DFT results

[DFT-r2SCAN] Th3Fe14Be (space group P-62m): volume = 15 Å³/atom
[DFT-r2SCAN] WNF (space group P21/c), no spin: volume = 12 Å³/atom
[r2SCAN+rVV10] Sr3Y2Sb4 (space group Pmc21): volume = 34 Å³/atom
[DFT-r2SCAN] VCrH4 (space group P4/mmm), non-spin-polarized: volume = 6 Å³/atom
[r2SCAN+U] LaCoInO5 (space group P21/c): volume = 14 Å³/atom
[r2SCAN+U] Na4MnO4 (space group Fmm2): volume = 13 Å³/atom
[DFT-r2SCAN] WMo2N3 (space group P3m1): volume = 10 Å³/atom
[r2SCAN+U] Li2V3O5 (space group P42/m): volume = 9 Å³/atom
[DFT-r2SCAN] BiScO4 (space group P2/c): volume = 13 Å³/atom
[DFT-r2SCAN] Ca3Ti3Cu4 (space group P4/mmm): volume = 20 Å³/atom
[r2SCAN+U+rVV10] Bi3Fe2SbO10 (space group P21): volume = 13 Å³/atom
[r2SCAN+rVV10] Ag2Zn3SiAs4 (space group I41/a): volume = 22 Å³/atom